formula & symmetry & case & functional & remark & result \\
\hline
(101)-oriented alpha-cristobalite SiO$_{2}$ with 4.9 Q3 Si-OH surface sites per nm² & - & band of the Hf-O stretch of OH bonded to Hf (one mode per cell) at the reacting site before the step Hf-O-H* + SiH3(NiPr2) → Hf-O-SiH3* + HNiPr2 (earlier: HfCl4 binds at O-H and loses Cl as HCl, then H2O replaces the grafted group's Cl with OH, releasing HCl (three times)), 1.6 nm² supercell & PBEsol & - & bond length averaged over the stretching bonds 1.914 Å \\
initially bare Si(100), with buckled dimers (p(2×2)), then modified (added F: 13.5 per nm²) & - & recoil ejection of SiF3 from the surface, kick along the outward normal to the group SiF3 as a whole, which has 1 Si-Si bond to the surface and whose Si lies 1.24 Å below the highest atom, 1.18 nm² cell at 0 K & RPBE on r2SCAN geometries & the same calculation in r2SCAN missed its lab check on differences between elements' cohesive energies & energy required to fully detach neutral SiF$_{3}$ without re-optimisation of either fragment 2.25 eV \\
scandium trialuminide (Al$_{3}$Sc) & Pm-3m & free-standing 0.61 nm thick (100) film, 3 atomic layers thick, Al-terminated top and bottom, top side covered with 6 ordered Cl adatoms per nm², current in the [010] direction at 300 K & RPBE on rescaled r2SCAN geometries & not checked against measurements & ballistic conductance per unit width at E − E$_{F}$ = -0.2 eV 5.47 G₀/nm; ballistic conductance per unit width at E − E$_{F}$ = -0.1 eV 5.34 G₀/nm; ballistic conductance per unit width at E − E$_{F}$ = +0.1 eV 4.92 G₀/nm; ballistic conductance per unit width at E − E$_{F}$ = +0.2 eV 4.71 G₀/nm \\
the gas-phase reaction SiCl3(NCO) → SiCl3 + NCO & - & - & CCSD(T)//PBE0-D3(BJ) & not checked against measurements & bond dissociation enthalpy at 298 K 493.8 kJ mol⁻¹ \\